compound, system, method, remark, result
COOH adsorbed on the (111) face of rhodium already covered with 1.9 cyclopentadienyl ligands per square nanometer, 1.57 nm² surface supercell, r²SCAN+rVV10//rev-vdW-DF2, the same calculation in rev-vdW-DF2 missed its lab check on clean surfaces; the slab's lower magnetic state isn't used, "energy of formation from H2O(g), CH4(g) and H2(g) 1.10 eV"
amorphous LaAlO3 network, "reaction Al-O + HF → Al-F + H-O of one molecule with one Al-O bond, one scissile bond of 1.76 Å chosen for a low-energy product, 4 O around the attacked Al, 2 Al and 1 La around the leaving O at 95° and 121° to the scissile bond", PBE0-D3(BJ) on r²SCAN+rVV10 geometries, the same calculation in r2SCAN+rVV10 missed its lab check on reaction energies; a learned potential made the glass; other bonds change too; the search is unsure in glasses with a metal; the molecule falls apart with no barrier; the attacked bond doesn't fully break, "energy change on reaction, starting from the free gas and the gas-free glass (negative when favoured) -2.09 eV"
Al_N in the TiN(001)/a-Ta2O5/TiN(001) stack with 5.2 excess O per nm², "1.5 Å from the outer electrode plane, interface 1, nearest neighbours 5 Ti, 8.6×10¹³ per cm²", PBEsol, one site in one model; the defect moves or rebonds away from this site; includes a wider rearrangement of the stack; not checked against measurements, formation energy at the electrode's Fermi level (against fcc Al and N2 molecules) 0.88 eV
"surface reaction H2O* → OH* + H* over PtSi(011), Si-terminated, axes b < a < c, with a preadsorbed O density of 7.6 per nm²", 1.58 nm² surface supercell, rev-vdW-DF2, the layer has a lower arrangement that the search missed; the surface itself rearranges; counts from the reactant's rearranged layer; may include a further rebuilding of the surface, "O–H distance in the transition state, breaking bond 1.32 Å; imaginary frequency of the transition state (magnitude, rigid slab) 991 cm⁻¹; net Bader charge of the adsorbate at the transition state -0.32 e; ZPE correction to the forward barrier -0.16 eV"